Simulation summary

PBEsol run on YIn3As2Br6 in Fmmm (remark: doubtful: the cell and its end members may not have kept one structure) finished: energy relative to the composition-weighted average of Y2AsBr3 and In2AsBr3 in their P4/mmm forms = 3.945 meV per atom